DFT results

formula; symmetry; system; method; remark; hafnium-177 hyperfine interaction tensor eigenvalue closest to zero [MHz]; ¹⁷⁷Hf principal hyperfine coupling constant (middle by magnitude) [MHz]; ¹⁷⁷Hf principal hyperfine coupling constant (largest in magnitude) [MHz]
monoclinic hafnium dioxide; P21/c; Cu at an interstitial site adjacent to an Y dopant on a Hf site (Cu_i–Y_Hf), charge -1, spin 1/2, about C1 symmetry, nucleus: Hf with 7 O at 2.04 to 2.26 Å, 4.28 Å from the atom with the most spin; HSE06 hybrid DFT; "hardly checked against measurements for such a metal; this charge is never the stable one; the orbital term is left out, and may be large; the isotropic part lacks core polarization"; 38.8; 39.6; 42.9